Simulation summary

crystal  system  functional  remark  result
amorphous InGaO_x (In/Ga = 1/2)  O vacancy (charge +1; the missing O was bonded to 3 Ga; nearest metals Ga at 1.6 Å, Ga at 1.8 Å, Ga at 2.1 Å, In at 3.1 Å and Ga at 3.6 Å)  r2SCAN meta-GGA  not checked against measurements; a learned potential made the glass; it may ionize in a larger cell; this form is never the stable one in HSE06  standard deviation of the whole ESR pattern from In, Ga and H hyperfine splittings 51.7 mT; standard deviation of the whole ESR pattern from In, Ga and H hyperfine splittings (without the nucleus that adds most) 40.6 mT; participation ratio of the spin (as a share of a cell of about 180 atoms) 0.065
a-InGaZnO (In:Ga:Zn = 2:1:2)  O vacancy with one H 3.8 Å away (charge 0; as H on metal; the missing O was bonded to 2 In and 1 Zn; the metals nearest to the vacant site are Zn at 1.6 Å, Ga at 1.8 Å, Zn at 2.2 Å, Zn at 3.1 Å and In at 3.1 Å)  HSE06 on r²SCAN geometries  not checked against measurements; a learned potential made the glass; this form is never the stable one in HSE06  standard deviation of the whole ESR pattern from In, Ga and H hyperfine splittings 62.0 mT; standard deviation of the whole ESR pattern from In, Ga and H hyperfine splittings (without the nucleus that adds most) 5.2 mT; participation ratio of the spin (as a share of a cell of about 160 atoms) 0.041